[r2SCAN] intermetallic Co4Ir3 [I4/mmm, tetragonal]: average QTAIM atomic volume of Co = 10.2 Å³, average QTAIM atomic volume of Ir = 15.7 Å³
[r2SCAN] potassium scandium sulfide KScS4 [P4/nbm, tetragonal]: mean net atomic charge of K from Bader analysis = 0.82 e, mean net atomic charge of Sc from Bader analysis = 1.84 e, mean net atomic charge of S from Bader analysis = -0.67 e
[r2SCAN+U] copper magnesium fluoride CuMgF4 [I4/mcm, tetragonal]: volume = 10.4 A^3/atom
[r2SCAN] intermetallic Ta3W4 [I4/mmm, tetragonal]: real relative permittivity (n² − k²) at 633 nm = -1.1, Im(ε) at 633 nm = 22
[HSE06] Na3MnGa3O8 [R-3m]: calculated E_gap = 4.14 eV
[r2SCAN] intermetallic MnNi5 [Cm, monoclinic]: occupation n_3d per Mn atom = 5.7, occupied Mn 3d band center relative to the Fermi level = -2.74 eV, occupation n_3d per Ni atom = 8.8, occupied Ni 3d band center relative to the Fermi level = -2.30 eV
[r2SCAN] Ba4LaTiNb3O15 [P3m1, trigonal]: minimum Nb–O interatomic distance = 1.84 Å, minimum Ti–O interatomic distance = 1.93 Å, minimum La–O interatomic distance = 2.52 Å, minimum Ba–O interatomic distance = 2.72 Å
[r2SCAN] intermetallic Y2Pd3ZnSn4 [P-4m2, tetragonal]: formation enthalpy = -0.66 eV atom⁻¹